W2Si3Ge (Amm2)
functional: GGA-PBE
remark: doubtful
density of states N(E) averaged over approximately EF ± 0.2 eV: 0.126 states/eV per atom

Cu5 Ni1, (010)-oriented film, ca. 11 Å thick, outermost copper exchanged for gold
functional: PW91
density of states N(E) averaged over approximately EF ± 0.2 eV: 0.368 states/eV per atom

B1 W2 (#140), (101)-oriented surface, 3.6 Å thick film
functional: GGA-PBEsol
density of states N(E) averaged over approximately EF ± 0.2 eV: 0.704 states/eV per atom

Se1 Te1 Zr1 (#156), 2D sheet, 3L
functional: PBE+D3(BJ)
density of states N(E) averaged over approximately EF ± 0.2 eV: 0.253 states/eV per atom